Calculated properties

Formula	Symmetry	System	Method	Remark	Result
4H-SiC	P63mc	O on C's site, on the hexagonal site of C, net spin 0 μB at charge +2 and 1 μB at charge +1	HISS	this method missed its lab check	(2+/1+) charge transition level above the VBM 2.45 eV; (2+/1+) charge transition level below the CBM 1.23 eV
vacant selenium site in free-standing monolayer WSe₂ (2H polytype) with both in-plane lattice constants expanded by 2%	-	-	dielectric-dependent range-separated hybrid r²SCAN	such values missed their lab check	(0/1−) charge transition level above the VBM 1.88 eV; (0/1−) charge transition level below the CBM 0.41 eV; (0/-1) charge transition level relative to the vacuum level -3.96 eV
β-trisilicon tetranitride	#176	phosphorus replacing nitrogen (P_N), on the N site with 3 Si neighbours at a mean 1.74 Å, net spin 1 μB at charge +1 and 0 μB at charge 0, in a metastable form at charge +1	DD-r²SCAN	one charge is never the lowest (negative U)	(1+/0) charge transition level above the VBM 1.41 eV; (1+/0) charge transition level below the CBM 5.54 eV
free-standing 1T-PtS₂ monolayer with Ni at the Pt site	-	-	r²SCAN+rVV10 + spin-orbit coupling	such values missed their lab check	(1+/0) charge transition level above the VBM -0.37 eV; (1+/0) charge transition level below the CBM 2.39 eV; (+1/0) charge transition level relative to the vacuum level -6.97 eV; (0/1−) charge transition level above the VBM 1.68 eV; (0/1−) charge transition level below the CBM 0.33 eV; (0/-1) charge transition level relative to the vacuum level -4.92 eV
ZB gallium(III) arsenide	-	ruthenium interstitial defect (Ruᵢ), in its lowest form at each charge	r2SCAN	-	(2+/1+) charge transition level above the VBM 0.11 eV; pressure dependence of the (+2/+1) level above EV, d(ET − EV)/dP 0 meV/GPa; pressure coefficient of the (+2/+1) transition level relative to the conduction band, as depth below the CBM 110 meV/GPa
bixbyite In2O3	Ia-3	F on O's site next to interstitial F, in its lowest form at each charge	DD-r²SCAN	not checked against measurements	(1+/0) charge transition level above the VBM 0.87 eV; pressure dependence of the (+1/0) level above EV, d(ET − EV)/dP -11 meV/GPa; pressure coefficient of the (+1/0) transition level relative to the conduction band, as depth below the CBM 46 meV/GPa
Zr on W's site in free-standing monolayer 2H-WS2	-	-	r²SCAN+rVV10 + spin-orbit coupling	depends on the cell's size; such values missed their lab check	(1+/0) charge transition level above the VBM -0.23 eV; (1+/0) charge transition level below the CBM 1.94 eV; (+1/0) charge transition level relative to the vacuum level -5.95 eV
YAG (yttrium aluminum garnet)	-	zirconium replacing yttrium (Zr_Y)	DD-RSH-CAM	less sure for a partly filled d or f shell; the carriers may be the host's own; a charge may not be stable; the host's gap may be too wide; this method missed its lab check	(0/1−) charge transition level above the VBM 7.56 eV; (0/1−) charge transition level below the CBM 0.53 eV
tantalum substituting for molybdenum next to one hydrogen adatom in free-standing monolayer 2H-MoTe₂	-	-	dielectric-dependent range-separated hybrid r²SCAN	the defect holds the carrier little better than the perfect sheet does; the same atoms are lower as another defect; a charge is only barely stable; such values missed their lab check	(0/1−) charge transition level above the VBM 1.82 eV; (0/1−) charge transition level below the CBM 0.09 eV; (0/-1) charge transition level relative to the vacuum level -3.58 eV
hafnium zirconate (HfZrO₄)	#2	boron interstitial defect (Bᵢ), an ordered alloy	DD-RSH-CAM	a lower state may be missing; this method missed its lab check	(3+/1+) charge transition level above the VBM 4.67 eV; (3+/1+) charge transition level below the CBM 1.84 eV
HfSiO4	I41/amd	Sn on Hf's site, in its lowest form at each charge	r2SCAN	not checked against measurements	(0/2−) charge transition level above the VBM 4.37 eV; pressure dependence of the (0/-2) level above EV, d(ET − EV)/dP 61 meV/GPa; pressure coefficient of the (0/-2) transition level relative to the conduction band, as depth below the CBM -36 meV/GPa
monoclinic zirconium oxide	#14	iridium replacing zirconium (Ir_Zr), in its lowest form at each charge	HSE06	not checked against measurements	(0/1−) charge transition level above the VBM 2.61 eV; pressure dependence of the (0/-1) level above EV, d(ET − EV)/dP 10 meV/GPa; pressure coefficient of the (0/-1) transition level relative to the conduction band, as depth below the CBM -14 meV/GPa